{"compound": "tetragonal Au3LaY2", "space_group": "P4/mmm, no. 123", "method": "r2SCAN", "elastic stiffness C11 [GPa]": 118, "elastic stiffness C12 [GPa]": 68.4, "elastic stiffness C13 [GPa]": 69.8, "elastic stiffness C33 [GPa]": 124, "elastic stiffness C44 [GPa]": 25.5, "elastic stiffness C66 [GPa]": 33.9}